Simulation summary

## orthorhombic RbFe2Se3 [Cmcm], 600 K
r²SCAN+rVV10 results
κL ∥ a (within one 100 nm grain): 0.30 W m-1 K-1
lattice contribution to the thermal conductivity along b within one grain of size 100 nm: 0.22 W m-1 K-1
lattice thermal conductivity along the c axis within a single 100 nm grain: 1.1 W m-1 K-1

## tetragonal Sr2TiO3F2 [P4/nmm], 300 K
DFT (r2SCAN) results
κL ∥ a (within one 100 nm grain): 3.7 W m-1 K-1
lattice contribution to the thermal conductivity along b within one grain of size 100 nm: 3.7 W m-1 K-1
lattice thermal conductivity along the c axis within a single 100 nm grain: 1.1 W m-1 K-1